Simulation summary

orthorhombic U3Fe2Si7 (Cmmm, no. 65) by r²SCAN -> maximum atomic magnetic moment μ_max 2.16 μ_B, magnetization 0.00 T, magnitude of the spin polarisation P at the Fermi energy 0.00 %